{"formula": "chalcopyrite copper aluminum sulfide", "sg": "I-42d, tetragonal", "case": "+4.5% uniaxial strain along [100], other dimensions held", "xc": "PBE", "remark": "doubtful", "strain energy [meV per atom]": 11.87}